[r2SCAN+rVV10] α-cristobalite SiO2(101) terminated by 4.9 non-geminal single silanol groups per nm², reaction O-Zr(NMe2)3* → O-Zr(NMe2)(NMeCH2)* + HNMe2 (hydrogen transfer between ligands; following O-H* + Zr(NMe2)4 → O-Zr(NMe2)3* + HNMe2; the grafted Zr is bonded to one O and one OH of the surface), surface cell area 1.63 nm² (remark: not checked against measurements; other bonds change too): ΔE_rxn (separated products) = 0.90 eV, ΔE(ads. products), pre-desorption reaction energy = 0.30 eV, energy of desorption of the gaseous product = 0.60 eV
[r2SCAN+rVV10//rev-vdW-DF2] CH3CHC(ads) → CH2CHC(ads) + H(ads) on Si-terminated tetragonal MoSi2(112) (remark: not checked against measurements; the surface itself rearranges): surface reaction energy ΔE, each adsorbate in its own cell = -0.64 eV
[rev-vdW-DF2//r2SCAN+rVV10] amorphous HfO2 with 6.7 OH per 100 Å² of surface, reaction O-H* + Hf(NMe2)4 → O-Hf(NMe2)3* + HNMe2 (Hf(NMe2)4 = tetrakis(dimethylamido)hafnium) at a full inhibitor layer of acetylacetone (enol) (bound by Hacac + OH* → C5H7O2* + H2O; 3.3 per nm²), less one molecule per cell,, 1.19 nm² surface unit cell (remark: not checked against measurements; a surface atom is drawn up, over an unknown barrier; one patch of a glass that a learned potential made): reaction energy with the products still adsorbed, referenced to the separated reactants = -0.24 eV, net reaction energy with reactants and products at infinite separation = 0.19 eV
[r2SCAN+rVV10//rev-vdW-DF2] elementary step C2* → 2C* on the (111) facet of Cu (remark: not checked against measurements): surface reaction energy ΔE, each adsorbate in its own cell = 3.19 eV
[rev-vdW-DF2 on r2SCAN+rVV10 geometries] Hf2Si2O5N2 (amorphous), reaction Hf-O + HF → Hf-F + H-O of one molecule with one Hf-O bond, one site chosen for a low TS energy: bond length 2.04 Å, Hf under attack bound to 2 N and 3 O, departing O bound to 3 Hf at 100° and 143° from the bond (remark: the same calculation in r2SCAN+rVV10 missed its lab check on reaction energies; a learned potential made the glass; the search is unsure in glasses with a metal; the attacked bond doesn't fully break): net reaction energy E_rxn (reference: molecule in vacuum and empty glass matrix, negative values favorable) = -0.97 eV
[rev-vdW-DF2] the reaction CCCCHO* → CCCCO* + H* on Mo(110) (remark: not checked against measurements): surface reaction energy ΔE, each adsorbate in its own cell = 0.35 eV
[r2SCAN on r2SCAN+rVV10 geometries] amorphous Na2Si2O5, reaction Si-O + H2O → Si-OH + H-O of one molecule with one Si-O bond, lowest found in a search over such bonds (remark: the same calculation in r2SCAN+rVV10 missed its lab check on reaction energies; a learned potential made the glass; the search is unsure in glasses with a metal): net reaction energy E_rxn (reference: molecule in vacuum and empty glass matrix, negative values favorable) = -1.24 eV
[RPBE//rev-vdW-DF2] SiBr2I2(ads) → SiBr2I(ads) + I(ads) on Si-terminated NbSi2(10-12) (remark: not checked against measurements): surface reaction energy ΔE, each adsorbate in its own cell = -1.33 eV
[optB88-vdW//rev-vdW-DF2] SiBrCl(ads) → SiCl(ads) + Br(ads) on Si-terminated TaSi2(10-12) (remark: not checked against measurements): surface reaction energy ΔE, each adsorbate in its own cell = -0.71 eV
[optB88-vdW//rev-vdW-DF2] MoO2(NH2)Cl2_ads + H_ads → MoO2(NH2)Cl_ads + HCl_ads on Mo2N(001) (β phase, Mo/N-terminated) (remark: this method puts whole depositions too far uphill): surface reaction energy ΔE, each adsorbate in its own cell = 0.80 eV
[PBE0-D3(BJ) on r2SCAN+rVV10 geometries] amorphous silicon oxycarbide with 9% C and no H (modelled as Si42C10O64), reaction Si-C + H2O → Si-OH + H-C of one molecule with one Si-C bond, lowest found in a search over such bonds (remark: the same calculation in r2SCAN+rVV10 missed its lab check on reaction energies; the glass is a bond-switching model): net reaction energy E_rxn (reference: molecule in vacuum and empty glass matrix, negative values favorable) = -2.01 eV
[RPBE//rev-vdW-DF2] reaction HCl* → Cl* + H* on Al-terminated θ-CuAl2(001) precovered with 5.5 Cl per nm², 1.46 nm² surface supercell (remark: not checked against measurements; an adsorbed state may be short-lived): surface reaction energy ΔE, each adsorbate in its own cell = -0.58 eV
[rev-vdW-DF2] SiHCl2(ads) → SiCl2(ads) + H(ads) on Si-terminated Mo5Si3(110) (remark: not checked against measurements): surface reaction energy ΔE, each adsorbate in its own cell = -0.11 eV
[rev-vdW-DF2 on r2SCAN+rVV10 geometries] amorphous Al3O3N, reaction Al-O + H2O → Al-OH + H-O of one molecule with one Al-O bond, at one 1.77 Å bond picked for a low product, with the attacked Al bonded to 3 O and 1 N, and the leaving O to 3 Al at angles of 92° and 134° to the bond (remark: the same calculation in r2SCAN+rVV10 missed its lab check on reaction energies; a learned potential made the glass; other bonds change too; the search is unsure in glasses with a metal; the molecule splits at another bond first): net reaction energy E_rxn (reference: molecule in vacuum and empty glass matrix, negative values favorable) = -0.65 eV
[rev-vdW-DF2] formation of CHNH2* and H* from adsorbed CH2NH2 on (010)-oriented ScSi with Sc/Si surface termination (Miller indices for c < a < b) (remark: not checked against measurements): surface reaction energy ΔE, each adsorbate in its own cell = 0.68 eV
[rev-vdW-DF2] elementary step AlH3Cl* + * → AlH3* + Cl* on Ru(0001) (remark: this method puts whole depositions too far uphill): surface reaction energy ΔE, each adsorbate in its own cell = 0.31 eV